DFT results

With r2SCAN+D3(BJ), we obtain for a nanosheet of MoW3S7Te (space group Cm, monoclinic) (2 layers) (remark: doubtful) an electron affinity χ of 3.69 eV.
When InCuSe2 (chalcopyrite, I-42d) is measured, the electron affinity is 4.58 eV (300 K). Calculations on the (11-20) face of InCuSe2 (space group R3m, rhombohedral) (4.1 Å film) with PBEsol yield an electron affinity χ of 4.04 eV.
With PBE, we obtain for the (100) face of BiCdS2Br (space group C2/m, monoclinic) (19.9 Å film) an electron affinity χ of 4.22 eV.
Calculations on the (010) face of ordered Ge0.5Sn0.5O2 (space group Cmmm, orthorhombic) (13.3 Å film) with PBEsol yield an electron affinity χ of 7.08 eV.
With PBE+D3, we obtain for the (11-20) face of ordered Mg0.5Cd0.5Te (space group R3m, rhombohedral) (11.6 Å film) an electron affinity χ of 3.80 eV.
When TiO2 (rutile, P42/mnm) is measured, the electron affinity is 4 eV. With r2SCAN, we obtain for the (001) face of baddeleyite-type TiO2 (space group P2_1/c, monoclinic) (10.0 Å film) an electron affinity χ of 4.83 eV.
With PBE, we obtain for the (11-20) surface of MgSnAs2 (space group R3m) (6.5 Å film) an electron affinity χ of 4.93 eV.
With PBEsol, we obtain for a nanosheet of ordered InTe0.5S0.5 (remark: doubtful) an electron affinity χ of 4.12 eV.